Simulation summary

crystal; symmetry; system; theory; remark; result
Pt56IrCo15; C2/m; -; DFT-r2SCAN; -; ΔEf -0.11 eV/atom
RhTe; P21/c; -; r2SCAN+rVV10; -; ΔEf -0.41 eV/atom
AlPt6Co3Nb20; Pm; neutral Co monovacancy; DFT-r2SCAN; -; vacancy-induced change in total magnetic moment 1.31 Bohr magnetons
Ta3La3N8; P2_1/c; (001) surface; DFT-r2SCAN; -; surface energy σ 1.24 J m⁻²
AuNa2KO2; Ibam; -; DFT-r2SCAN; -; ΔEf -1.16 eV/atom
Lu2Pr2BaO7; Cmc2_1; -; DFT-HSE06; 4f levels left out; calculated lowest direct bandgap 5.54 eV
Sn2IrCa; Cmcm; (110) surface; RPBE; -; "E_ads(C) from RPBE 2.24 eV; RPBE adsorption energy of CH3 0.84 eV; ΔE(*C) − ΔE(*CH3) (GGA-RPBE) 1.40 eV"
AuMgTe2; P-3m1; (0001) surface; r2SCAN+rVV10; perhaps lowered by a distortion; surface energy σ 0.21 J m⁻²
CdCa2O3; C2/m; -; r2SCAN+rVV10; -; incompressibility 130 GPa
Cu3Y2La4P3O6; Cmcm; -; DFT-HSE06; -; "calculated lowest direct bandgap 1.16 eV; calculated band gap in the presence of spin-orbit coupling 1.14 eV"
V7SiO20; P-1; -; r2SCAN+U; -; average volume per atom 13.7 Å³ per atom
YLa2Sr2BaTe6; P-3m1; -; r2SCAN+rVV10; -; ΔEf -1.88 eV/atom